1. Ga dangling bond (back-bonds to two As and one O) near Al2O3 on In0.5Ga0.5As(001) with a cation-terminated surface, 0.5 Å into the In0.5Ga0.5As from interface 2, the lower cation-terminated (001) face of In0.5Ga0.5As against Al2O3, total charge 0, reaction: among the atoms of Ga• + HF, a step that breaks In-As, In-F, Al-O and O-H and forms Ga-F, In-H and Al-F: LC-ωPBE (remark: one path at one site in one model; the products have a lower arrangement; not checked against measurements) energy change from the isolated neutral dangling bond and gaseous HF to the final state -0.28 eV
2. a Si dangling bond (backed by three C) near the interface of nitrided SiO2 on the polar faces of 4H-SiC, 0.7 Å into the 4H-SiC from interface 1, the Si face, (0001), of 4H-SiC against nitrided SiO2, total charge 0, reaction: Si• + HF → Si-F + H: RPBE (remark: one path at one site in one model; the products have a lower arrangement; not checked against measurements) energy change from the isolated neutral dangling bond and gaseous HF to the final state 0.53 eV
3. Si dangling bond back-bonded to three N atoms near the interface of Si3N4 on the polar faces of GaN, 5.1 Å into the amorphous Si3N4 from interface 2, the N face, (000-1), of GaN against Si3N4, total charge 0, reaction: Si• + HF → Si-F + H: r2SCAN+rVV10 (remark: one path at one site in one model; not checked against measurements) energy change from the isolated neutral dangling bond and gaseous HF to the final state -0.86 eV, ΔE_rxn (separated reactants → separated products) -0.78 eV
4. Si_3≡Si• defect near the interface of SiO2 on Si-strained Si0.75Ge0.25(001), 0.8 Å into the Si0.75Ge0.25 from interface 2, total charge 0, reaction: Si• + HF → Si-F + H: HISS (remark: one path at one site in one model; the released atom ends up bonded, not free; the products have a lower arrangement; not checked against measurements) energy change from the isolated neutral dangling bond and gaseous HF to the final state -0.31 eV
5. a Ge dangling bond (backed by two O and one Ge) near the interface of GeO2 on Ge(001) (model 2), 1.1 Å into the amorphous GeO2 from interface 1, total charge 0, reaction: Ge• + HF → Ge-F + H: r²SCAN (remark: one path at one site in one model; an end point may not be fully relaxed; not checked against measurements) energy change from the isolated neutral dangling bond and gaseous HF to the final state 0.80 eV, ΔE_rxn (separated reactants → separated products) 0.89 eV
6. Ga dangling bond back-bonded to three N atoms near the interface of SiO2 on the polar faces of Al0.25Ga0.75N, 0.6 Å into the Al0.25Ga0.75N from interface 1, the metal face, (0001), of Al0.25Ga0.75N against SiO2, total charge 0, reaction: Ga• + HF → Ga-F + H: HSE (remark: one path at one site in one model; the released atom ends up bonded, not free; an end point may not be fully relaxed; the path dips below its end; not checked against measurements) energy change from the isolated neutral dangling bond and gaseous HF to the final state -1.46 eV
7. Si₂Ge≡Ge• centre near the SiO2/relaxed Si0.5Ge0.5(001) interface, 0.9 Å into the Si0.5Ge0.5 from interface 1, total charge 0, reaction: Ge• + HF → Ge-F + H: RPBE (remark: one path at one site in one model; the released atom ends up bonded, not free; the products have a lower arrangement; not checked against measurements) energy change from the isolated neutral dangling bond and gaseous HF to the final state 0.49 eV
8. Ga dangling bond back-bonded to three N atoms near the interface of SiO2 on the polar faces of GaN, 0.7 Å into the GaN from interface 1, the Ga face, (0001), of GaN against SiO2, total charge 0, reaction: among the atoms of Ga• + HF, a step that breaks Ga-O, Ga-F, Ga-O and O-H and forms Ga-F and H-H: r²SCAN (remark: one path at one site in one model; may include a change elsewhere in the stack; not checked against measurements) energy change from the isolated neutral dangling bond and gaseous HF to the final state -0.87 eV, ΔE_rxn (separated reactants → separated products) 0.53 eV
9. Si dangling bond with two Si and one O back bonds near the Si(001)/HfO2 interface, 0.4 Å into the Si from interface 1, the upper (001) face of Si against HfO2, total charge 0, reaction: Si• + HF → Si-F + H: RPBE (remark: one path at one site in one model; the released atom ends up bonded, not free; an end point may not be fully relaxed; not checked against measurements) energy change from the isolated neutral dangling bond and gaseous HF to the final state -0.54 eV, ΔE_rxn (separated reactants → separated products) 0.18 eV